First-principles data

According to r2SCAN+rVV10, AsH3 on the clean bixbyite In2O3(111) surface (coverage 0.56 per nm², intact) (remark: at best metastable, as a reacted form is lower in r2SCAN+rVV10) has a shortest bond from adsorbate As to surface In of 2.97 Å and a largest-magnitude change in As-H bond length on adsorption (signed) of -0.016 Å.